Computed values

r²SCAN run on monoclinic Ba1 Ca1 Li3 N4 P1 (#4) (remark: without LO-TO splitting) finished: highest Γ-point phonon frequency = 830 cm⁻¹
HSE run on GdLuGaAlO6 (P-1) (remark: without LO-TO splitting) finished: highest Γ-point phonon frequency = 709 cm⁻¹
r²SCANh run on Y2MgZrO6 (P21/c) (remark: without LO-TO splitting) finished: highest Γ-point phonon frequency = 694 cm⁻¹
r²SCAN run on orthorhombic perovskite neodymium indium oxide (remark: without LO-TO splitting) finished: highest Γ-point phonon frequency = 615 cm⁻¹